Calculated properties

Zr$_{31}$GaN$_{32}$ (space group Pm$\bar{3}$m)
functional: DFT (r2SCAN)
formation energy: -1.9 eV per atom

(110) full-Heusler TiCo$_2$Si surface
functional: the study of adsorption in BEEF-vdW (on RPBE's structures)
standard deviation of the hydrogen adsorption energy over the BEEF-vdW ensemble: 0.06 eV
standard deviation of the sulfur adsorption energy over the BEEF-vdW ensemble: 0.17 eV
spread of the difference between the H* and S* binding energies across the BEEF-vdW ensemble: 0.16 eV

(31$\bar{1}$) ZnCu$_4$Ni$_3$ surface (space group C2/m)
functional: RPBE
RPBE-calculated nitrogen adsorption energy ΔE_N*: 0.47 eV

CaHfB$_2$O$_6$ (space group R$\bar{3}$)
functional: hybrid DFT (HSE06)
theoretical band-gap energy: 7.0 eV